formula & symmetry & case & method & remark & energy of defect formation with the Fermi level at the gap centre [eV] \\
\hline
Mg4Nb2O9 & P-3c1 & interstitial H, in the growth that favours it most & r²SCAN with HSE06 band edges & - & 0.56 \\
RhSbAs & P2$_{1}$/c & P incorporated on the As sublattice, at the chemical potential limit most favorable to the defect & r²SCAN with HSE06 band edges & - & 0.09 \\
BaZnSnS4 & Fdd2 & Ba vacancy, site 8a at 0 0 0.5, in the growth that favours it most & r²SCAN+rVV10 with HSE06 band edges & further charges may be stable & 1.77 \\
ordered In$_{0.25}$Al$_{0.75}$P & P$\bar{4}$3m & Si incorporated on the Al sublattice, at the chemical potential limit most favorable to the defect & r²SCAN with HSE06 band edges & - & 0.10 \\
LiMg2InSe4 & Pmn21 & Sn on In's site, in the growth that favours it most & r²SCAN+rVV10 with HSE06 band edges & - & 0.27 \\
Mg$_{2}$ZnS$_{3}$ & Cc & Al incorporated on the Zn sublattice, at the chemical potential limit most favorable to the defect & r²SCAN with HSE06 band edges & further charges may be stable & -0.51 \\
skutterudite Rh$_{2}$Ge$_{3}$Se$_{3}$ & - & Rh-site vacancy, 18f site at (0.0, 0.5, 0.25), most favorable growth conditions for the defect & r²SCAN with HSE06 band edges & - & 2.01 \\
CaCuP & P6$_{3}$/mmc & La incorporated on the Ca sublattice, at the chemical potential limit most favorable to the defect & r²SCAN with HSE06 band edges & - & 0.78 \\
BaMg2Sb2 & P-3m1 & Ba vacancy, in the growth that favours it most & r²SCAN+rVV10 with HSE06 band edges & - & 0.99 \\
Ta$_{2}$Ni$_{3}$S$_{8}$ & Pbam & Ta antisite on the Ni site, 4g site at (0.15, 0.27, 0), under growth conditions most favorable to the defect & r²SCAN with HSE06 band edges & further charges may be stable & 0.97 \\
NbRuSb half-Heusler & - & C incorporated on the Sb sublattice, at the chemical potential limit most favorable to the defect & r²SCAN with HSE06 band edges & - & 5.57 \\
α-SrCN$_{2}$ & - & P incorporated on the N sublattice, 4c site at fractional coordinates (0.42, 0.25, 0.32), growth optimized for forming this defect & r²SCAN with HSE06 band edges & further charges may be stable & 1.65 \\
Ag$_{6}$W$_{3}$O$_{8}$(TeO$_{3}$)$_{4}$ & C2/c & interstitial O, in equilibrium with the competing phases the host would decompose into & r²SCAN with HSE06 band edges & further charges may be stable & 1.21 \\
CdAlSbS & R3m & Cd-site vacancy, at the chemical potential limit most favorable to the defect & r²SCAN+rVV10 with HSE06 band edges & further charges may be stable & 1.88 \\
Cd2TeSe & P-4m2 & V on Cd's site, in the growth that favours it most & r²SCAN+rVV10 with HSE06 band edges & further charges may be stable & 0.96 \\
K$_{2}$LiGaF$_{6}$ & Fm$\bar{3}$m & Li antisite on the K site, at the chemical potential limit most favorable to the defect & r²SCAN with HSE06 band edges & - & 0.71 \\